First-principles data

- theta-aluminium oxide in C2/m, pair made of Hf on the Al site and Si on the Al site, defect charge -1, Cs point symmetry: r2SCAN mean distance from Si to 3 O neighbours (for the defect's Si) 1.724 Å, net spin moment 1 μB
- polar orthorhombic (Pca21) Hf0.5Zr0.5O2 with uncompensated vacancies on 1.56% of the O sites, (001) film at +2% biaxial strain, one quasi-random Hf16Zr16O63 cell, single domain, axis 1 the long one and 3 along the polarization as counted from fluorite: r²SCAN+rVV10 (remark: not checked against measurements) piezoelectric constant d33,f of a clamped film (along its normal) -6.89 pm/V
- perovskite-phase PbTiO$_3$, (001) film at +3% biaxial strain, space group Amm2, pseudocubic axes a ≤ b, single domain at 0 K and fixed strain: LDA (remark: the same calculation in r2SCAN+rVV10 missed its lab check; functionals give different space groups; the cell is polar, so this may be a frozen ferroelectric's response) mean static permittivity 148, static permittivity normal to the film 114, static permittivity along a 164, static permittivity along b 164, static permittivity along c 114
- β-Si$_3$N$_4$(0001) terminated by 6.0 OH and 6.0 NH per nm², after substitution of 0.7 OH per nm² by F, surface unit cell of 1.50 nm²: HSE06//r²SCAN+rVV10 (remark: the starting surface has a lower form) highest occupied level of the slab's upper half (relative to vacuum) -7.39 eV, lowest unoccupied level of the slab's upper half (relative to vacuum) -1.24 eV
- two-dimensional GeS monolayer with the SnS-type lattice, at +4% strain along the armchair axis with the other axis held, in a form with no polar shift, on the polar form's lattice: r2SCAN (remark: not checked against measurements) energy relative to the polar form 1244.11 meV per 4-atom cell
- amorphous In-Ga-Zn oxide (In:Ga:Zn = 2:1:1), In atom (bonded to 6 O; 3.79 Å from the defect) at an O vacancy holding two H (charge 0; as two H on metals; the missing O was bonded to 2 Ga and 1 Zn; nearest metals Ga at 1.9 Å, Zn at 1.9 Å, Ga at 2.2 Å, Ga at 2.8 Å and In at 3.6 Å): HSE06 on r²SCAN geometries (remark: such values missed their lab check, which had only other elements; a learned potential made the glass; includes a lasting rearrangement of the glass; the sign means little, as η is near 1) quadrupole coupling C_Q of ¹¹⁵In -128 MHz
- wurtzite AlN(0001) thin film sandwiched between RhAl(110) electrodes under short-circuit conditions, 8 cation layers in the film, RhAl (CsCl prototype) strained to the film's in-plane lattice, sharp-interface monodomain model, layers indexed from tail to head of P: r²SCAN+rVV10 (remark: not checked against measurements; the electrode is strained by up to 6.4%) out-of-plane polar cation-anion offset in cation plane 1 0.57 Å, out-of-plane polar cation-anion offset in cation plane 2 0.58 Å, out-of-plane polar cation-anion offset in cation plane 3 0.59 Å, out-of-plane polar cation-anion offset in cation plane 4 0.59 Å, out-of-plane polar cation-anion offset in cation plane 5 0.59 Å, out-of-plane polar cation-anion offset in cation plane 6 0.59 Å
- all-amorphous Al$_2$O$_3$-on-InGaZnO$_4$ stack, Zn atom (bonded to 4 O at 1.92 to 2.06 Å; 6.7 Å into the amorphous InGaZnO4 from the interface) in a stack: HSE06 (remark: one small model of the interface) intrinsic-atomic-orbital (IAO) charge of Zn (ground state) 1.51 e
- amorphous InGaZnO$_4$ surface with an OH density of 6.9 nm⁻², HfCl4 adsorbed, 1.16 nm² surface unit cell: transition-state theory on optB88-vdW//r²SCAN+rVV10 (remark: not checked against measurements; includes a rearrangement of the surface; one patch of a glass that a learned potential made; the adsorbed molecule has a nearly broken bond; the slab has a lower form) Arrhenius activation energy of molecular desorption (250 °C) 2.99 eV, log10 of the rate constant of molecular desorption in s⁻¹ (150 °C) -16.9, log10 of the rate constant of molecular desorption in s⁻¹ (250 °C) -10.1, log10 of the rate constant of molecular desorption in s⁻¹ (350 °C) -5.5, log10 of the rate constant of molecular desorption in s⁻¹ (450 °C) -2.2
- clean Ir(111), Cl atom (bonded to Si) of intact adsorbed SiCl4, adsorbed at a surface density of 0.98 × 10¹⁴ per cm²: RPBE ΔSCF on r²SCAN+rVV10 geometries (remark: its lab check passed, but had no case like this; at best metastable, as a reacted form is lower; a charge-transfer final state, so the main line may lie higher) core-level Cl 2p3/2 binding energy (from the Fermi level, calibrated to one measured line) 198.79 eV
- amorphous In-Ga-Zn oxide (In:Ga:Zn = 1:3:6), O atom (bonded to 1 Ga and 2 Zn at 1.81 to 1.96 Å), defect-free, quenched sample 4: r2SCAN (remark: such values missed their lab check; a learned potential made the glass) quadrupole coupling C_Q of ¹⁷O 4.78 MHz, field-gradient asymmetry η 0.62
- aqueous conversion of [CdF3(H2O)2]⁻ (distorted trigonal bipyramidal, singlet) to [CdF3(H2O)]⁻ (tetrahedral, singlet), any H2O consumed or released counted as liquid water: r²SCAN-D4/SMD//B3LYP-D4 with no outer waters (remark: not checked against measurements) standard Gibbs energy change at 25 °C 4.3 kJ/mol
- electron-impact dissociative attachment of CF$_3$CH$_2$CH$_3$ gas forming CF$_3$CH$_2$CH$_2$ and H⁻, parent molecule: 1,1,1-trifluoropropane: PBE0-D3(BJ)//ωB97X-D3(BJ) (remark: not checked against measurements) thermochemical threshold energy at 0 K 3.62 eV
- hydrolytic cleavage in water of the germanium–hydrogen bond of germanium modeled as a GeH(GeH$_3$)F–H cluster, in neat water with 3 additional explicit waters, associative route: PBE0-D3(BJ)/SMD//B3LYP-D4 (remark: this method missed its lab check; no saddle was found, so a constrained structure stands in for it) Gibbs energy of the first transition state relative to the separated reactants (Ge-O forms, 25 °C) 24.4 kJ/mol
- a single Cu adatom at a B step (with a triangular microfacet), with Al in every second site of its edge, of Cu(111): transition-state theory on r²SCAN+rVV10 (remark: this method missed its lab check on barriers; the added element's arrangement is assumed) rate per path of hopping along the step's foot (25 °C) 910000 s⁻¹, rate per path of hopping along the step's foot (100 °C) 1.8e+07 s⁻¹, rate per path of hopping along the step's foot (250 °C) 5.3e+08 s⁻¹, rate per path of hopping along the step's foot (400 °C) 3.5e+09 s⁻¹
- bixbyite In2O3 in Ia-3, Al on In's site, charge +1, spin 1/2, on the In site with 6 O at a mean 2.19 Å, about C2 symmetry, nucleus: In with 6 O at 2.12 to 2.34 Å, 2.34 Å from the atom with the most spin, mean of 2 alike: HSE06 quadrupole coupling eQVzz/h of ¹¹⁵In 218 MHz, field-gradient asymmetry η 0.49, net spin on the atom (in its Voronoi cell) -0.004 electrons, net s spin on the atom (in its PAW sphere) -0.002 electrons, net p spin on the atom (in its PAW sphere) -0.003 electrons
- diffusion of the Co vacancy along the coincidence interface of B20 CoSi(001) with N-terminated TiN(111), matched at 6:15 surface cells, rotated by 0°, TiN strained by 1.5% and -2.4%: PBEsol (remark: the same calculation in r2SCAN missed its lab check; an idealized interface; not relaxed in its magnetic state; the interface was relaxed in a higher electronic state) segregation energy from the same defect in bulk CoSi (negative if bound) -0.81 eV
- gaseous IrO, name: iridium monoxide: r²SCAN-D4//ωB97X-D3(BJ) (remark: not checked against measurements; includes a large, rough spin-orbit shift; a ground state's spin is unsure) vertical electron affinity 2.21 eV, adiabatic electron affinity 2.22 eV
- hafnium zirconate (HfZrO$_4$) in Pc, pair made of Ta on the Hf site and the H interstitial, polar orthorhombic phase, Hf and Zr in alternate (001) planes, charge -2, C1 symmetry, local vibrational mode: the 3rd highest of 3: RPBE at r²SCAN's lattice harmonic wavenumber 822 cm-1
- wolfram (W) in Im$\bar{3}$m, freestanding [111]-oriented nanowire, 0.86 nm in diameter,, longitudinal transport at 300 K, 10 atoms per period: PBEsol + non-self-consistent spin-orbit coupling on rescaled r²SCAN geometries (remark: not checked against measurements) ballistic conductance (Fermi level shifted by -0.2 eV) 9.14 G₀, ballistic conductance (Fermi level shifted by -0.1 eV) 9.67 G₀, ballistic conductance (Fermi level shifted by +0.1 eV) 11.3 G₀, ballistic conductance (Fermi level shifted by +0.2 eV) 11.4 G₀
- sandwich of non-crystalline HfO$_2$ between TaN(001) slabs (oxygen content raised by 4.8 atoms per nm²), N atom (bonded to 5 Ta at 2.11 to 2.33 Å; in the electrode's outer plane) in a stack: r²SCAN ΔSCF (remark: atoms' shifts narrowly missed their lab check; one small model of the interface; the stack has a lower, rebuilt form) core-level N 1s binding energy (from the Fermi level, calibrated to one measured line) 397.95 eV, core-level N 1s binding-energy shift (relative to the mean line inside the electrode) -0.08 eV
- amorphous HfO$_2$ surface at a coverage of 6.7 F atoms per nm², surface Hf atom (bonded to 5 O and F, and to Cl of the adsorbate; 3.2 Å below the adsorbate-free surface's top heavy atom) beside reacted MoO2Cl2 (split into ClMoO2 (on Hf and O) and Cl (on Hf)), adsorbed at a surface density of 0.84 × 10¹⁴ per cm²: r²SCAN ΔSCF on r²SCAN+rVV10 geometries (remark: its lab check passed, but had no case like this; one small patch, and a learned potential made the glass; the surface is metastable, as it has a lower form; other products may be lower; less sure for a transition metal in a compound) core-level Hf 4f7/2 binding-energy shift (relative to the substrate's own line) 0.26 eV, initial-state part of the Hf 4f7/2 shift (relative to the substrate's own line) 0.23 eV, final-state (screening) part of the Hf 4f7/2 shift (relative to the substrate's own line) 0.03 eV
- the reaction NH3* + I* → NH2* + HI* on Si-terminated tetragonal MoSi2(112): harmonic transition-state theory on rev-vdW-DF2 (remark: this method missed its lab check on barriers; a lower minimum lies just before the saddle) log10 of the forward rate constant in s⁻¹ (200 °C, per site at unit coverages) 2.0, log10 of the forward rate constant in s⁻¹ (300 °C, per site at unit coverages) 4.0, log10 of the forward rate constant in s⁻¹ (400 °C, per site at unit coverages) 5.4
- Ti on Hf's site in a stack of monoclinic HfO2(010) between TiN(001) electrodes with 3.7 more O per nm², 3.2 Å from the electrode's outer plane at interface 1, in the monoclinic HfO2, at a site bonded to 6 O, 9.4×10¹³ per cm²: HSE06 (remark: one site in one model) number of Bader electrons that the electrode gains from the defect 0.04, Bader charge of the Ti atom 2.40 e